compound	system	theory	remark	binding-energy shift of the N 1s photoelectron peak relative to the N site bonded to 2 C and Zr in the gas-phase TDMAZ precursor [eV]
am-HfO2 with a surface OH concentration of 6.7 per nm²	N atom (in C8H25N4Zr; bonded to 2 C and Zr, and to Hf of the surface) of reacted Zr(NMe2)4 (turned into C8H25N4Zr (with H from the slab, on Hf and O)), areal coverage of 0.84 per square nanometer	PBEsol ΔSCF on r2SCAN+rVV10 geometries	not checked against measurements; one small patch, and a learned potential made the glass; other products may be lower	-0.46